Simulation summary

GW (G0W0@HSE06) gives 2H-gallium monosulfide a computed widest gap near the Fermi level of 2.790 eV and a computed gap between filled and empty levels of 2.790 eV. Measurements on GaS (P63/mmc) find a band gap of 2.5 eV.

DFT-PBEsol gives a neutral Ti-on-Pd antisite in Ti3CoPd2 [P4/mmm] (24-atom cell) a mean outward shift of the defect site's first shell of neighbours of 0.019 Å and a largest shift of a host atom of 0.198 Å.

DFT-HSE06 predicts that CdHg<sub>3</sub>SeTe<sub>3</sub> [Amm2, #38] has a computed gap between filled and empty levels of 0.117 eV.

r2SCAN+rVV10 predicts that a freestanding sheet of cadmium(II) bromide (CdBr<sub>2</sub>) [R-3m, #166] (2L) has a hole mass (harmonic mean over directions) of 0.915 m_e.

PET-OMAD-S (machine-learned potential) predicts that La4RuAu [C2/c] has a lowest optical phonon at the zone centre (negative if imaginary) of 24.78 cm⁻¹.

DFT-HSE06 gives Nb2WSiGe [Pmc21] a volume of 15.6 Å³/atom.

DFT-HSE06 predicts that a neutral vacancy on the O sublattice (site 1 of 4) in Sn<sub>6</sub>GeO<sub>8</sub> [P6<sub>3</sub>mc, #186] (30-atom host supercell) has a computed widest gap near the Fermi level of 1.542 eV and a computed gap between filled and empty levels of 1.542 eV.

DFT-PBEsol gives MgCu<sub>2</sub>V<sub>2</sub>O<sub>8</sub> [C2/m, #12] (remark: not the ground state) a lattice constant a of 10.08 Å, a lattice constant b of 5.669 Å and a lattice constant c of 6.024 Å.

DFT-HSE06 gives O-site F (site 3 of 9) in La<sub>3</sub>YSc<sub>2</sub>O<sub>9</sub> [Cm, #8] (1 out of 27) a computed widest gap near the Fermi level of 4.264 eV, a computed gap between filled and empty levels of 0.228 eV, a net spin moment of the cell of 1 μB and a largest spin moment on one atom of 0.059 μB.

MACE-MPA-0+D3(BJ) (machine-learned potential) gives the (11-20) surface plane of Cd<sub>3</sub>ZnS<sub>2</sub>Te<sub>2</sub> [P3m1, #156] (6.4 Å thick) a surface energy of 0.38 J/m2.

DFT-PBEsol gives N substituting for O (4-fold site) in CaSc2MoO6 [R3] (1 in 24) (remark: doubtful: two programs disagree under PBEsol) a largest spin moment on one atom of 1.156 μB.

DFT-r2SCAN predicts that the (110) surface of MgSnSb2 [I-42d] (9.2 Å film) has an ionization energy of 5.03 eV.

BEEF-vdW predicts that a neutral vacancy on the Si sublattice (site 2 of 3) in Ti<sub>2</sub>VSi<sub>3</sub> [Amm2, #38] (36-atom host supercell) has a density of states within about 0.4 eV of the Fermi level of 0.752 states/eV per atom.

rVV10 gives a sheet of HfMoSn2Se8 [C2/m] (1 layer) (remark: not the ground state) a work function of 5.80 eV.

WC predicts that a neutral La-on-Au antisite in Ca3LaAu4 [Im-3m] (32-atom cell) has a density of states within about 0.4 eV of the Fermi level of 0.668 states/eV per atom.

DFT-r2SCAN gives a neutral La-on-Ni antisite (next to 3 Ga, 1 La, 3 Ni and 3 Y) in LaYNi4Ga2 [P-6m2] (32-atom cell) a density of states within about 0.4 eV of the Fermi level of 0.652 states/eV per atom.